Simulation summary

a hexagonal C<sub>7</sub>Re<sub>10</sub>W<sub>2</sub>(0001) slab [P-6m2] was studied in r2SCAN, where its surface energy equals 3.66 J/m².
an orthorhombic CuGaS<sub>3</sub>Zn(1 3 0) slab [C222<sub>1</sub>] was studied in r2SCAN, where its surface energy equals 0.56 J/m².
Within r2SCAN, the (101) surface of RbLi(NO3)2 [Pc] is found to have a surface energy of 0.19 J/m².
a tetragonal Cr<sub>6</sub>Ga<sub>4</sub>Pd(0 0 1) slab [P4/mmm] was studied in PBEsol, where its surface energy equals 1.25 J/m².